Computed values

According to r²SCAN+rVV10 with HSE06 band edges, the titanium diselenide/single-layer MoSi2N4 junction (remark: this method failed a lab check: a barrier's change between two contacts, against spectra) has an electron barrier of 1.79 eV and a hole barrier of 0.582 eV.
At the r²SCAN+rVV10 with HSE06 band edges level, a silver(111) coating on TiO2-terminated strontium titanate (001) (cubic perovskite structure) shows an electron barrier of 0.263 eV.